First-principles data

formula; symmetry; case; method; elastic strain energy [meV/atom]; stress along the uniaxial loading direction (positive for tension) [GPa]
La4BiSb3; Pm-3m; uniaxial strain ε = -2.25% along [001]; PBE+D3(BJ); 7.819; -3.553
Al3NPAs; P3m1; uniaxial strain ε = +1.5% along [0001]; DFT (PBE); 2.148; 2.693